First-principles data

Compound, Symmetry, Case, Functional, Mean outward shift of the defect site's first shell of neighbours [Å], Largest shift of a host atom [Å]
VP2O7, P1, "neutral O vacancy (site 2 of 4), 40-atom cell", HSE, -0.314, 0.616
tetragonal AlMg3Pd4, I4/mmm, "Va_Pd× center, 32-atom cell", r²SCAN, -0.013, 0.100
AgCu2BiF8, I-4, "neutral Cu vacancy (site 1 of 2), 24-atom cell", r²SCAN, 0.376, 0.422
hexagonal RuY8, P-62m, "Va_Y× center (13-fold site), 27-atom cell", r²SCAN, -0.004, 0.291
monoclinic RuSiZr, Cc, "Ru_Zr× center (11-fold site), 36-atom cell", r²SCAN, -0.041, 0.584
tetragonal La2Rh4Sb3Y, P-4m2, "Y_Rh× center (site 2 of 3), 30-atom cell", r²SCAN, 0.216, 0.246
trigonal AsGa2InN2, P3m1, "In_As× center, 24-atom cell", r²SCAN, 0.118, 0.202
hexagonal ordered ZrBr1.5Cl1.5, P-62m, "Zr_Br× center, 24-atom cell", r2SCAN+D3(BJ), -0.473, 0.795